Fe<sub>4</sub>Pt<sub>4</sub>Pd<sub>2</sub>Mn<sub>5</sub>Ni (space group No. 10) / PET-OMat-S (machine-learned potential) (remark: not the ground state) / S-wave velocity of the polycrystalline material 2.497 km s⁻¹ / Debye temperature (elastic) 346.6 K
LiCuAg<sub>3</sub>Zn<sub>4</sub> (space group No. 44) / SevenNet-0 (machine-learned potential) / S-wave velocity of the polycrystalline material 1.204 km s⁻¹ / Debye temperature (elastic) 163.9 K
Y<sub>3</sub>Pd<sub>3</sub>Zn<sub>2</sub>Cd (space group No. 38) / PET-MAD-S 1.6 (machine-learned potential) / S-wave velocity of the polycrystalline material 1.869 km s⁻¹ / Debye temperature (elastic) 229.9 K
Nb4Fe2NiPtSn4 (space group I-4) / MACE-MPA-0 (machine-learned potential) / S-wave velocity of the polycrystalline material 2.766 km s⁻¹ / Debye temperature (elastic) 350.1 K
Fe<sub>2</sub>CuCo<sub>2</sub>Pt<sub>4</sub> (space group No. 12) / EAM (force field) / S-wave velocity of the polycrystalline material 1.810 km s⁻¹ / Debye temperature (elastic) 261.9 K
YBiO<sub>4</sub> (space group No. 15) / PBEsol / S-wave velocity of the polycrystalline material 2.769 km s⁻¹ / Debye temperature (elastic) 391.7 K
NaSr3PbB3N6 (space group R-3m) / PBEsol / S-wave velocity of the polycrystalline material 2.961 km s⁻¹ / Debye temperature (elastic) 397.7 K
Fe<sub>10</sub>CoPd (space group No. 12) / MACE-MPA-0 (machine-learned potential) / S-wave velocity of the polycrystalline material 3.248 km s⁻¹ / Debye temperature (elastic) 469.5 K
Rb<sub>8</sub>Na<sub>4</sub>Bi<sub>3</sub>As (space group No. 44) / PBEsol / S-wave velocity of the polycrystalline material 1.410 km s⁻¹ / Debye temperature (elastic) 135.7 K
HfTiPt<sub>3</sub>Ni<sub>3</sub> (space group No. 69) / MACE-MPA-0 (machine-learned potential) / S-wave velocity of the polycrystalline material 2.714 km s⁻¹ / Debye temperature (elastic) 372.6 K
Li<sub>3</sub>Lu<sub>3</sub>SeS<sub>5</sub> (space group No. 8) / r²SCAN / S-wave velocity of the polycrystalline material 2.487 km s⁻¹ / Debye temperature (elastic) 303.0 K
Ca<sub>2</sub>PdPt<sub>5</sub>Al<sub>4</sub> (space group No. 65) / PBEsol / S-wave velocity of the polycrystalline material 2.734 km s⁻¹ / Debye temperature (elastic) 349.7 K